Computed values

formula & case & functional & Si-Si distance (bond to the leaving group) [Å] & Si-O distance (new bond) [Å] & angle between the new bond and the bond to the leaving group [degrees] \\
\hline
third intermediate in the aqueous cleavage of the Si-Si bond of SiF-Si at a corner of a ten-atom cage cut from silicon and capped with H, as on a (111) face (a cluster model of silicon) by F⁻ & 3 further explicit waters, etchant at 1 mol/L, associative path; at this point: with the bond broken and a new group on the center & B3LYP-D4/C-PCM & 4.301 & 1.977 & 45 \\